Calculated properties

At the r²SCAN+rVV10 level, an unsupported (010) nanosheet comprising 6 cationic layers of m-HfO₂ (P21/c) (bare slab, in-plane cell relaxed, areas from the unrelaxed cell) (remark: not checked against measurements) shows a mean bond length of O bound to 2 cations (at the surface) of 1.97 Å, a mean Bader charge of O bound to 2 cations (at the surface) of -1.23 e, a mean bond length of O bound to 4 cations (at the surface) of 2.21 Å and a mean Bader charge of O bound to 4 cations (at the surface) of -1.36 e.
According to r²SCAN+rVV10, an unsupported (001) nanosheet comprising 2 cationic layers of m-Hf₀.₅Zr₀.₅O₂ (P21/c) (alternating Hf/Zr layers, coverage of 2 H₂O per 27 Å² surface cell on each side) (remark: not checked against measurements; sensitive to the arrangement of H) has a mean bond length of O bound to 2 cations (at the face with the lower vacuum level) of 2.02 Å, a mean Bader charge of O bound to 2 cations (at the face with the lower vacuum level) of -1.29 e, a mean bond length of O bound to 3 cations (at the face with the lower vacuum level) of 2.09 Å, a mean Bader charge of O bound to 3 cations (at the face with the lower vacuum level) of -1.31 e, a mean bond length of O bound to 4 cations (at the face with the lower vacuum level) of 2.18 Å and a mean Bader charge of O bound to 4 cations (at the face with the lower vacuum level) of -1.34 e.